DFT results

With PBEsol, at the ground state's structure, we obtain for In1 O6 Y3 [R-3, rhombohedral] an estimated energy separation from the Ce³⁺ 5d state to the conduction band minimum of -0.46 eV.
Calculations on La2O2(SO4) [C2/c] with PBEsol, at the ground state's structure yield an estimated energy separation from the Ce³⁺ 5d state to the conduction band minimum of 0.86 eV.
Calculations on Lu1 O2 Rb1 [R-3m, rhombohedral] with r²SCAN+U, at the ground state's structure yield an estimated energy separation from the Ce³⁺ 5d state to the conduction band minimum of 0.42 eV.
With PBEsol, at the ground state's structure, we obtain for LiY(CO3)2 [I-42d] an estimated energy separation from the Ce³⁺ 5d state to the conduction band minimum of 0.73 eV.
Calculations on Al2 Lu4 O9 [P21/c, monoclinic] with r²SCAN+U, at the ground state's structure yield an estimated energy separation from the Ce³⁺ 5d state to the conduction band minimum of 0.12 eV.
With PBEsol, at the ground state's structure, we obtain for Ba2 N8 Si5 [Pmn21, orthorhombic] an estimated energy separation from the Ce³⁺ 5d state to the conduction band minimum of 0.99 eV.
With r²SCAN+U, at the ground state's structure, we obtain for La1 N5 Si3 [P212121, orthorhombic] an estimated energy separation from the Ce³⁺ 5d state to the conduction band minimum of 0.53 eV.
Calculations on O21 Si6 Sr7 Zr1 [R-3, rhombohedral] with PBEsol, at the ground state's structure yield an estimated energy separation from the Ce³⁺ 5d state to the conduction band minimum of 0.52 eV.
Calculations on Ca1 La2 O6 Sn1 [R-3, rhombohedral] with r²SCAN+U, at the ground state's structure yield an estimated energy separation from the Ce³⁺ 5d state to the conduction band minimum of 0.35 eV.
With PBEsol, at the ground state's structure, we obtain for Ga2 Gd4 O9 [P21/c, monoclinic] an estimated energy separation from the Ce³⁺ 5d state to the conduction band minimum of -0.28 eV.
Calculations on La1 P2 S6 Tl1 [P21/c, monoclinic] with r²SCAN+U, at the ground state's structure yield an estimated energy separation from the Ce³⁺ 5d state to the conduction band minimum of 0.33 eV.
Calculations on Y6MgSi2S14 [P3] with r²SCAN+U, at the ground state's structure yield an estimated energy separation from the Ce³⁺ 5d state to the conduction band minimum of 0.25 eV.